Computed values

CdSiTe4Tl2 [I-42m] was studied in r2SCAN, where its formation energy equals -0.36 eV per atom.
Within r2SCAN, HfRe4Ta2Ti [P4/mmm] is found to have an average volume per atom of 16.2 Å^3/atom.